Computed values

With HSE, we obtain for RuCo<sub>2</sub>CuNiAl<sub>5</sub> (space group Amm2, no. 38) a volume of 12.1 Å³ per atom.